| crystal | space group | system | method | result |
|---|---|---|---|---|
| Ca-Ni-Ag-Zn compound CaNi2AgZn2 | P-3m1, no. 164 | - | HSE06 | min. optical phonon freq. at Γ (imag. as negative) 85.67 cm-1 |
| Sr2PbSnO6 (strontium lead tin oxide) | P2_1/c, no. 14 | - | MACE-MPA-0 (machine-learned potential) | min. optical phonon freq. at Γ (imag. as negative) 72.93 cm-1 |
| Sc3CoAu2 | P4/mmm | - | HSE06 | min. optical phonon freq. at Γ (imag. as negative) 62.08 cm-1 |
| Hg-Ni compound HgNi | Pm-3m, no. 221 | under biaxial strain of -0.75% in the (001) plane | HSE06 | min. optical phonon freq. at Γ (imag. as negative) 176.2 cm-1 |
| L12 InPt3 | Pm-3m, no. 221 | under biaxial strain of +0.8% in the (111) plane | PBEsol | min. optical phonon freq. at Γ (imag. as negative) 98.82 cm-1 |
| AsF5Rb2 | I4mm, no. 107 | - | PET-MAD-S 1.6 (machine-learned potential) | min. optical phonon freq. at Γ (imag. as negative) 66.09 cm-1 |
| ZrNi5As | P4/mmm | - | PET-OMat-S (machine-learned potential) | min. optical phonon freq. at Γ (imag. as negative) 126.8 cm-1 |
| Sr2LaTaO6 (strontium lanthanum tantalum oxide) | R-3, no. 148 | - | PBEsol | min. optical phonon freq. at Γ (imag. as negative) 77.81 cm-1; one-third of the trace of the high-frequency dielectric tensor 4.477; long-wavelength index of refraction (isotropic average) 2.116; linear birefringence (e-ray index minus o-ray index) -0.025 |